Calculated properties

Formula; Symmetry; System; Functional; Remark; Result
Sr4Pt4InGaSn6; P1; -; PBEsol; -; energy of formation -0.76 eV per atom
CuAgScY; P4mm, no. 99; neutral point defect Ag_Y, 32-atom cell, chemical potentials of the pure elements; PET-MAD-S 1.6 (machine-learned potential); -; defect formation energy 0.56 eV
BiIrP; P21/c, no. 14; (001) face, 11.7 Å slab; r2SCAN; -; work function 4.59 eV
Al4Sb3P; P-43m; neutral Al interstitial, 32-atom cell; r2SCAN; doubtful; "net spin moment of the cell 0.000 μB; largest spin moment on one atom 0.000 μB"
AuCuRb2Br6; I4/mmm, no. 139; -; PBE0; -; theoretical band gap 1.95 eV
Al7GaN4P4; Cm, no. 8; neutral point defect Ga_Al (site 1 of 7), supercell size: 48 atoms; HSE06; -; theoretical gap between filled and empty levels 0.137 eV
KHSe3; P-1; -; PBEsol; -; "transverse speed of sound in a polycrystal 1.434 km/s; elastic Debye temperature 161.8 K"
ReSi11N16; P1; -; WC; -; largest spin moment on one atom 0.362 μB